{"compound": "tetragonal PtPd4Ba2Sb3", "space_group": "P-4m2, no. 115", "method": "r2SCAN", "closest Pd–Sb contact distance [angstrom]": 2.68, "closest Pd–Pt contact distance [angstrom]": 2.70, "closest Ba–Pt contact distance [angstrom]": 3.50}
{"compound": "monoclinic Sn2Au4Ca3", "space_group": "C2/m, no. 12", "method": "r2SCAN", "ε″ (interband, 3 eV)": 7.4, "ε″ (interband, 5 eV)": 6.1}
{"compound": "orthorhombic CdV2O9P2", "space_group": "Pnma, no. 62", "method": "r2SCAN+U", "conduction-band effective mass [m₀]": 6.30}
{"compound": "hexagonal Ni6MgP4", "space_group": "P-6m2, no. 187", "method": "r2SCAN", "ε″ (interband, 0.5 eV)": 86, "ε″ (interband, 0.75 eV)": 59, "ε″ (interband, 1 eV)": 46, "ε″ (interband, 1.25 eV)": 23, "ε″ (interband, 1.5 eV)": 17, "ε″ (interband, 2 eV)": 13}
{"compound": "rhombohedral AmO2F2", "space_group": "R-3m, no. 166", "method": "r2SCAN+rVV10", "electron effective mass in the ab plane [m₀]": 7.5}
{"compound": "hexagonal GaCoTa", "space_group": "P-62m, no. 189", "method": "r2SCAN", "m(Ta) [μB]": 0.05}
{"compound": "triclinic C18H20N6O6", "space_group": "P-1, no. 2", "method": "r2SCAN+rVV10", "VB1–VB2 splitting [eV]": 0.03}
{"compound": "Sc2HfZnN", "space_group": "P4/mmm", "method": "r2SCAN", "closest Sc–N contact distance [angstrom]": 2.18, "closest Hf–N contact distance [angstrom]": 2.19, "closest Hf–Zn contact distance [angstrom]": 3.08}
{"compound": "Sr3CaZn4", "space_group": "P4/mmm", "method": "r2SCAN", "ρλ product along the least favorable axis [×10⁻¹⁶ Ω m²]": 18.1}
{"compound": "trigonal LaGaP2O8", "space_group": "P-3, no. 147", "method": "r2SCAN", "electron occupation of the 4p subshell per gallium atom": 0.8, "occupied Ga 4p band center relative to the valence band maximum [eV]": -5.43, "electron occupation of the 3p subshell per phosphorus atom": 1.0, "occupied P 3p band center relative to the valence band maximum [eV]": -4.84, "electron occupation of the 2p subshell per oxygen atom": 4.9, "occupied O 2p band center relative to the valence band maximum [eV]": -2.53}
{"compound": "orthorhombic SnAl3V12", "space_group": "Pmmm, no. 47", "method": "r2SCAN", "net magnetization [Bohr magnetons per atom]": 0.00}
{"compound": "monoclinic CsMnSe2O8", "space_group": "C2/m, no. 12", "method": "r2SCAN", "density-of-states mass of conduction electrons [m₀]": 7.9, "conduction-band effective DOS at 300 K [cm^-3]": 5.6e+20, "energy separation to the next conduction band of the same spin [eV]": 1.77, "hole eff. mass [m₀]": 9.9, "hole density-of-states effective mass [m₀]": 12, "VB effective density of states at 300 K [cm^-3]": 1.1e+21}
{"compound": "monoclinic AuBa2N2", "space_group": "C2/c, no. 15", "method": "r2SCAN", "normalized volume derivative of the magnetic moment, (V/M)(dM/dV)": 2.29, "B [GPa]": 36.2}
{"compound": "monoclinic Zn7Au4La3", "space_group": "C2/m, no. 12", "method": "r2SCAN", "electron occupation of the 5d subshell per lanthanum atom": 2.7, "La 5d-band center vs. EF (occupied states) [eV]": -2.55, "electron occupation of the 4f subshell per lanthanum atom": 0.2, "La 4f-band center vs. EF (occupied states) [eV]": -1.92, "electron occupation of the 5d subshell per gold atom": 9.6, "Au 5d-band center vs. EF (occupied states) [eV]": -5.01}
{"compound": "NaCeTi2O6", "space_group": "Pmn21", "method": "HSE06", "largest unsigned sphere-projected magnetic moment among cerium sites [μB]": 0.92}
{"compound": "monoclinic Al2Cu2Se3S", "space_group": "C2, no. 5", "method": "r2SCAN", "shear modulus [GPa]": 33.1, "Young's modulus [GPa]": 86.6, "Poisson's ratio": 0.31, "crystal density [g/cm^3]": 4.50, "B [GPa]": 75.6, "universal anisotropy index A^U": 0.77}
{"compound": "monoclinic C8H7KS2", "space_group": "P21/c, no. 14", "method": "r2SCAN+rVV10", "electron occupation of the 3p subshell per potassium atom": 6.0, "occupied K 3p band center relative to the valence band maximum [eV]": -12.91, "electron occupation of the 2p subshell per carbon atom": 3.1, "electron occupation of the 1s subshell per hydrogen atom": 0.7, "occupied H 1s band center relative to the valence band maximum [eV]": -5.74, "electron occupation of the 3p subshell per sulfur atom": 4.5}
{"compound": "Ba2AlBi2", "space_group": "Ibam", "method": "r2SCAN+rVV10", "real relative permittivity (n² − k²) at 633 nm": 9.9, "absorptive part ε2 of the complex permittivity for 633 nm light": 10}
{"compound": "monoclinic Sn3Pt2Ca2", "space_group": "C2/m, no. 12", "method": "r2SCAN", "unscreened free-electron (Drude) plasma energy [eV]": 4.54, "lowest principal unscreened plasma frequency [eV]": 4.05, "lowest plasmon energy [eV]": 12.83, "localised surface plasmon Q factor (−ε1/ε2) for 633 nm light": 0.35, "solar absorptance of an opaque sample [%]": 40, "visible light transmittance of a 10 nm film [%]": 29}
{"compound": "tetragonal Ga5RuY", "space_group": "P4/mmm, no. 123", "method": "r2SCAN", "real relative permittivity (n² − k²) at 633 nm": -0.40, "absorptive part ε2 of the complex permittivity for 633 nm light": 18}
{"compound": "Ca2NiGa", "space_group": "R3m", "method": "r2SCAN+rVV10", "real relative permittivity (n² − k²) at 633 nm": -6.5, "absorptive part ε2 of the complex permittivity for 633 nm light": 8.0}
{"compound": "PbFCl-type EuBrF", "method": "r2SCAN", "electron occupation of the 2p subshell per fluorine atom": 5.5, "occupied F 2p band center relative to the valence band maximum [eV]": -7.43}
{"compound": "Mo8Mn", "space_group": "I4/mmm", "method": "r2SCAN", "highest spin moment in any atom-centred sphere [μB]": 3.34}
{"compound": "CuAu-ordered AlGaAs2", "space_group": "P-4m2, no. 115", "method": "r2SCAN", "density-of-states mass of conduction electrons [m₀]": 0.29, "conduction-band effective DOS at 300 K [cm^-3]": 3.9e+18, "ΔE to next CB [eV]": 0.30, "hole eff. mass [m₀]": 0.44, "hole density-of-states effective mass [m₀]": 1.3, "VB effective density of states at 300 K [cm^-3]": 3.7e+19}